## Pd6Cu2AgZn3 in P-1
HSE06 results
near-Fermi-level density of states (DOS, window half-width ≈ 0.4 eV): 0.303 states/eV per atom
mixing enthalpy with respect to C2/m Pd2CuZn and C2/m Pd2AgZn: 4.822 meV/atom

## Ti2MoC2Si in P3m1, no. 156
vdW-DF2 results
near-Fermi-level density of states (DOS, window half-width ≈ 0.4 eV): 0.484 states/eV per atom

## WNbAl10 in P312, no. 149
r2SCAN results
near-Fermi-level density of states (DOS, window half-width ≈ 0.4 eV): 0.371 states/eV per atom

## Hf4Nb4NiPd3 in I4mm, no. 107
HISS results
near-Fermi-level density of states (DOS, window half-width ≈ 0.4 eV): 0.616 states/eV per atom

## MnNi2SnN in P4/mmm, no. 123
MS0 results
near-Fermi-level density of states (DOS, window half-width ≈ 0.4 eV): 0.374 states/eV per atom
spin polarisation near the Fermi level: 3.08 %
max. atomic spin moment ms: 2.927 Bohr magnetons

## V2TiMoS8 in Pmm2, no. 25
HSE06+D3(BJ) results
near-Fermi-level density of states (DOS, window half-width ≈ 0.4 eV): 0.145 states/eV per atom
spin polarisation near the Fermi level: 20.90 %
max. atomic spin moment ms: 0.930 Bohr magnetons

## Ti6AlGaC2 in Fm-3m, no. 225
r2SCAN results
near-Fermi-level density of states (DOS, window half-width ≈ 0.4 eV): 0.636 states/eV per atom
shear modulus (VRH average): 106.1 GPa
Young's modulus (Voigt–Reuss–Hill average): 261.5 GPa
maximum zone-centre phonon frequency ω_max of the modelled cell: 699.5 1/cm
mixing enthalpy with respect to Pm-3m Ti3AlC and Pm-3m Ti3GaC: 0.499 meV/atom
VRH Poisson's ratio: 0.232

## ZnCuIr4Sn4 in C2/m, no. 12
r2SCAN+SOC results
near-Fermi-level density of states (DOS, window half-width ≈ 0.4 eV): 0.447 states/eV per atom

## LaY3 in Pm-3m
PBEsol results
near-Fermi-level density of states (DOS, window half-width ≈ 0.4 eV): 1.513 states/eV per atom
shear modulus (VRH average): 19.56 GPa
Young's modulus (Voigt–Reuss–Hill average): 50.22 GPa
maximum zone-centre phonon frequency ω_max of the modelled cell: 127.8 1/cm
ΔE_mix vs. Fm-3m La and Fm-3m Y: 11.54 meV/atom
VRH Poisson's ratio: 0.284

## Cu6Ag2Ge in Imm2
optB88-vdW results
near-Fermi-level density of states (DOS, window half-width ≈ 0.4 eV): 0.288 states/eV per atom

## VOCl in Pmmn, no. 59
LDA results
near-Fermi-level density of states (DOS, window half-width ≈ 0.4 eV): 0.809 states/eV per atom
spin polarisation near the Fermi level: 99.94 %
max. atomic spin moment ms: 2.102 Bohr magnetons
experiment: ordered moment 1.48 μB (orthorhombic, for V, 4 K)

## Ni2GeSi in Pmn21
MS0 results
near-Fermi-level density of states (DOS, window half-width ≈ 0.4 eV): 0.265 states/eV per atom

## VSe in Pnma, no. 62
vdW-DF3-opt2 results
near-Fermi-level density of states (DOS, window half-width ≈ 0.4 eV): 0.843 states/eV per atom

## Cu2HgGeTe3Se in Cm, no. 8
LDA results
near-Fermi-level density of states (DOS, window half-width ≈ 0.4 eV): 0.161 states/eV per atom

## Hf4S5Te3 in Pm, +1.6% uniaxial strain along [100], other dimensions held
SCAN results
near-Fermi-level density of states (DOS, window half-width ≈ 0.4 eV): 0.130 states/eV per atom

## In4SbN3 in P-43m, no. 215
r2SCAN results
near-Fermi-level density of states (DOS, window half-width ≈ 0.4 eV): 0.321 states/eV per atom
mixing enthalpy with respect to F-43m InSb and F-43m InN: 345.5 meV/atom